Calculated properties

Q: What does rVV10 give for W_Mo in triclinic V2MoSe6 [P-1, #2] (substitution level 1/4)?
A: The substitutional energy is 0.43 eV.